4H-carborundum, Si on the C site complexed with interstitial N (Si_C–N_i), in its lowest form at each charge
functional: DD-r2SCAN
remark: the pair may not be bound; its two charges lie on unlike sites or axes; not checked against measurements
(1+/1-) defect level above the top of the valence band: 2.45 eV
pressure derivative of the (+1/-1) level position above the valence-band maximum: 24 meV/GPa
pressure coefficient of the energy separation from the (+1/-1) level up to the CBM: -21 meV/GPa

ordered Hf0.5Zr0.5O2 (Cmmm, orthorhombic), La incorporated on the Hf sublattice (La_Hf)
functional: DD-RSH-CAM
remark: less sure for a partly filled d or f shell; a charge may not be stable; the carriers may be the host's own; this method missed its lab check
(1+/0) defect level above the top of the valence band: 1.34 eV

corundum (aluminium oxide), Na incorporated on the Al sublattice (Na_Al), net spin 1 μB at charge -1 and 0 μB at charge -2
functional: DD-r2SCAN
(1-/2-) defect level above the top of the valence band: 2.53 eV
(1-/2-) defect level below the bottom of the conduction band: 7.62 eV

zinc blende indium monophosphide (F-43m, cubic), Ir incorporated on the In sublattice (Ir_In), in its lowest form at each charge
functional: HSE06
remark: the spin is unsure
acceptor ionization energy (0/1-): 1.03 eV
pressure derivative of the (0/-1) level position above the valence-band maximum: 8 meV/GPa
pressure coefficient of the energy separation from the (0/-1) level up to the CBM: 81 meV/GPa

wurtzite aluminium nitride, C incorporated on the N sublattice complexed with Ga incorporated on the Al sublattice (C_N–Ga_Al), in its lowest form at each charge
functional: DD-r2SCAN
remark: not checked against measurements
(1+/0) defect level above the top of the valence band: 1.16 eV
pressure derivative of the (+1/0) level position above the valence-band maximum: -5 meV/GPa
pressure coefficient of the energy separation from the (+1/0) level up to the CBM: 49 meV/GPa

YAG (yttrium aluminium garnet), Bi incorporated on the Y sublattice (Bi_Y)
functional: HSE06
remark: spin-orbit coupling matters here, and is left out; the host's gap may be too narrow
(2+/1+) defect level above the top of the valence band: 1.10 eV
(2+/1+) defect level below the bottom of the conduction band: 5.18 eV
(1+/0) defect level above the top of the valence band: 1.41 eV
donor ionization energy (1+/0): 4.88 eV

monoclinic hafnium dioxide, Ta incorporated on the Hf sublattice complexed with interstitial H (Ta_Hf–H_i), net spin 0 μB at charge +2 and 1 μB at charge +1, in a metastable form at charge +1
functional: DD-r2SCAN
remark: one charge is never the lowest (negative U); the pair isn't bound at some charges
(2+/1+) defect level above the top of the valence band: 4.76 eV
(2+/1+) defect level below the bottom of the conduction band: 1.82 eV

alpha-molybdic oxide, Se incorporated on the O sublattice (Se_O), on the 4c site with 1 Mo neighbours at a mean 1.67 Å
functional: r2SCAN+rVV10 with HSE06 band edges
remark: an unsure finite-size correction; the host's gap is unsure
(6+/4+) defect level above the top of the valence band: 1.26 eV
(6+/4+) defect level below the bottom of the conduction band: 1.99 eV

β-Si3N4 (P63/m), Ti on Si's site next to a vacancy of N, on the N site with 3 Si neighbours at a mean 1.73 Å, net spin 0 μB at charge -1 and 1 μB at charge -2, in a metastable form at charge -2
functional: HISS
remark: this method missed its lab check
(1-/2-) defect level above the top of the valence band: 4.52 eV
(1-/2-) defect level below the bottom of the conduction band: 2.11 eV

alpha-quartz SiO2 (P3221), C on Si's site next to a vacancy of O, net spin 0 μB at charge -2 and 1 μB at charge -3, in a metastable form at charge -2
functional: r2SCAN
remark: it has rearranged away from the named sites; an unsure charge correction; this method missed its lab check
(2-/3-) defect level above the top of the valence band: 6.38 eV
(2-/3-) defect level below the bottom of the conduction band: 0.22 eV

zirconium(IV) silicate (ZrSiO4) (I4_1/amd, tetragonal), Na incorporated on the Si sublattice (Na_Si)
functional: r2SCAN with HSE06 band edges + a polaron self-interaction correction
remark: an unsure finite-size correction; the host's gap may be too narrow; the carriers probably lie mostly on the host's atoms
(2-/3-) defect level above the top of the valence band: 2.70 eV
(2-/3-) defect level below the bottom of the conduction band: 3.75 eV

ordered In0.125Al0.875N (Cm, monoclinic), vanadium incorporated on the In sublattice, an ordered alloy
functional: r2SCAN with HSE06 band edges
remark: less sure for a partly filled d or f shell; the host's gap may be too narrow; this method missed its lab check
(2+/1+) defect level above the top of the valence band: 1.74 eV
(2+/1+) defect level below the bottom of the conduction band: 2.79 eV
(1+/0) defect level above the top of the valence band: 2.60 eV
donor ionization energy (1+/0): 1.93 eV

rutile germanium oxide, Cu incorporated on the Ge sublattice (Cu_Ge), net spin 2 μB at charge -1 and 1 μB at charge -2
functional: HSE06
(1-/2-) defect level above the top of the valence band: 2.47 eV
(1-/2-) defect level below the bottom of the conduction band: 1.30 eV

alpha-calcium difluoride, interstitial F complexed with interstitial F (F_i–F_i), in its lowest form at each charge
functional: r2SCAN
remark: the spin is unsure; not checked against measurements
(1+/0) defect level above the top of the valence band: 0.09 eV
pressure derivative of the (+1/0) level position above the valence-band maximum: -19 meV/GPa
pressure coefficient of the energy separation from the (+1/0) level up to the CBM: 86 meV/GPa

indium gallium zinc oxide (InGaZnO4) (P2/m, monoclinic), Al incorporated on the Zn sublattice complexed with a Zn-site vacancy (Al_Zn–V_Zn), with its cations ordered, net spin 1 μB at charge +2 and 0 μB at charge +1
functional: HSE06
remark: one charge is never the lowest (negative U)
(2+/1+) defect level above the top of the valence band: 1.04 eV
(2+/1+) defect level below the bottom of the conduction band: 1.98 eV

Ga_ad on free-standing ML 2H-WSe2
functional: r2SCAN+rVV10
remark: such values missed their lab check
(1+/0) defect level above the top of the valence band: 1.26 eV
donor ionization energy (1+/0): 0.44 eV
ε(+1/0) vs. vacuum: -4.08 eV
acceptor ionization energy (0/1-): 2.00 eV
(0/1-) defect level below the bottom of the conduction band: -0.30 eV
ε(0/-1) vs. vacuum: -3.35 eV

hafnium(IV) silicate (HfSiO4) (I4_1/amd, tetragonal), W incorporated on the Si sublattice (W_Si)
functional: r2SCAN with HSE06 band edges
remark: spin-orbit coupling matters here, and is left out; less sure for a partly filled d or f shell; the host's gap may be too narrow
(2+/1+) defect level above the top of the valence band: 3.38 eV
(2+/1+) defect level below the bottom of the conduction band: 3.86 eV
(1+/0) defect level above the top of the valence band: 4.35 eV
donor ionization energy (1+/0): 2.90 eV
acceptor ionization energy (0/1-): 5.53 eV
(0/1-) defect level below the bottom of the conduction band: 1.71 eV